monoclinic Sn5Sr5Zn2 in C2/m
functional: DFT-r2SCAN
states at the Fermi level: 0.36 per eV per atom

monoclinic Ca2CuPt in P21/m
functional: DFT-r2SCAN
states at the Fermi level: 0.33 per eV per atom

tetragonal Al2Ta2Ti in P4/mbm
functional: DFT-r2SCAN
states at the Fermi level: 0.55 per eV per atom

tetragonal Pt4Sn3Sr2Zn in P-4m2
functional: DFT-r2SCAN
states at the Fermi level: 0.48 per eV per atom